{"compound": "ZrPtSn", "space_group": "F-43m, no. 216", "method": "optB88-vdW", "remark": "doubtful: it includes the strain energy of another functional's geometry", "formation energy per atom [eV/atom]": -1.0}
{"compound": "PdPt2Ni12", "space_group": "C2/m, no. 12", "method": "PBEsol", "density of states within about 0.4 eV of the Fermi energy [states/eV per atom]": 1.560, "spin polarization near EF [%]": -64.93, "highest spin magnetic moment among all atomic sites [Bohr magnetons]": 0.717}
{"compound": "ordered Hf0.5Ti0.5Si2", "space_group": "P2/c, no. 13", "method": "PBE", "remark": "doubtful: it includes the strain energy of another functional's geometry", "formation energy per atom [eV/atom]": -0.5}
{"compound": "TiTa", "space_group": "Cmmm", "system": "(010) surface, 18.6 Å film", "method": "PBE", "average distance from each atom to its closest neighbor [angstrom]": 2.778, "film thickness t from the outermost nuclear positions [angstrom]": 16.16, "shortest interatomic contact [angstrom]": 2.723}